DFT results

Within r2SCAN+rVV10, a Sc$_2$NiGe$_6$(111) slab (space group C2/m) (no spin) is found to have a surface energy of 1.39 J/m².
CsY3Te4 (space group R-3m) was studied in r2SCAN+rVV10, where its magnetic moment equals 0.00 μB per atom.
Within r2SCAN+rVV10, ordered GeTe$_{0.5}$Se$_{0.5}$ (space group R$\bar{3}$m) is found to have a magnetic moment of 0.00 μB per atom.
Ba$_{39}$TcBi$_{16}$O$_{16}$ (space group I4/mmm) was studied in r2SCANh, where its density equals 6.06 g/cm³ and its energy above competing phases equals 74 meV/atom.